Calculated properties

crystal	symmetry	case	theory	remark	substitution energy [eV]
trigonal Ga₇AlP₄As₄	P3m1	Si_As (site 4 of 4), substitution level 1/12	DFT-PBEsol	-	1.31
monoclinic Pb₃Sn₂S₂Te₃	Cm	Al_Sn (next to 3 S and 3 Te), substitution level 1/6	PET-OMAD-S (machine-learned potential)	-	-0.30
hexagonal WSi₂	-	Ir_W, substitution level 1/9	DFT (LDA)	doubtful: it includes the strain energy of another functional's geometry	1.66
trigonal Al₆P₂As₃Sb	P3m1	Te_As (site 3 of 3), substitution level 1/12	SCAN+rVV10	doubtful: it includes the strain energy of another functional's geometry	1.50
tetragonal Ta₄V₃Rh	P4/mmm	W_Ta, substitution level 1/16	DFT-r2SCAN	-	0.12
trigonal WSi₂C₃	P3m1	P_C (next to 4 Si), substitution level 1/12	DFT-r2SCAN	-	1.20
cubic Sc₃SiC	Pm-3m	Ge_Si, substitution level 1/7	DFT-PBEsol	-	-0.31
monoclinic Ge₅Si	P2₁	N_Ge (site 2 of 5), substitution level 1/20	DFT-r2SCAN	-	1.50
cubic Zr₃Zn₃N	Fd-3m	vanadium dopant on a Zr site, substitution level 1/12	DFT-r2SCAN	-	1.11
monoclinic BaV₃O₈	P2₁/m	K_Ba, substitution level 1/4	DFT-r2SCAN	-	3.48
monoclinic Hf₃NbAl₈	Cm	Si_Al (site 2 of 4), substitution level 1/24	WC	doubtful: it includes the strain energy of another functional's geometry	0.26
rhombohedral In₂CrAlO₆	R3	Hg_Al, substitution level 1/4	DFT-PBEsol	-	7.74
Mn2Au3Al	P4mm	Cd substituting for Au (next to 4 Al, 1 Au and 5 Mn), 1 in 12	DFT-HSE06	doubtful: it includes the strain energy of another functional's geometry	1.13
hexagonal LaPdP	P6₃/mmc	Ag_Pd, substitution level 1/8	DFT-PBEsol	-	1.46
triclinic V₃S₅	P-1	W_V (site 2 of 4), substitution level 1/12	BEEF-vdW	doubtful: it includes the strain energy of another functional's geometry	0.98
cubic TaCo₂Al	Fm-3m	Nb_Al, substitution level 1/8	PET-OMat-S (machine-learned potential)	-	2.44